## hexagonal Zn2Sr (space group P6/mmm)
HSE06 hybrid DFT results
remark: doubtful: it includes the strain energy of another functional's geometry
formation energy: -0.2 eV/atom

## trigonal ZrHfSSe3 (space group P-3m1), scandium replacing hafnium (ScHf), 1 of 8 replaced
HSE06+D3(BJ) results
remark: doubtful: it includes the strain energy of another functional's geometry
ΔE_sub: 0.4 eV

## Zr10NiSnSb4 (space group C2), neutral Ni-on-Zr antisite (6-fold site), 32-atom cell, from the pure elements
PET-OMat-S (machine-learned potential) results
defect formation energy: 1.0 eV

## orthorhombic Zn4AuIr2 (space group Cmmm), neutral vacancy on the gold sublattice (VAu), relative to the pure elements, supercell of 28 atoms
r2SCAN meta-GGA results
defect formation energy: 0.5 eV